Calculated properties

At the PET-MAD-S 1.6 (machine-learned potential) level, In₂AsSb [R3m, rhombohedral] shows an average volume per atom of 31.6 Å3/atom.